First-principles data

[r2SCAN+rVV10 shifted to the HSE06 gap] Cs2LaNpSe4 (P-3m1): calculated onset above band gap = 0.45 eV, onset of direct absorption at 10 per μm = 2.29 eV, direct absorption at 589 nm = 5.7 per μm, efficiency of an ideal solar cell 0.5 μm thick by direct absorption = 18.9 %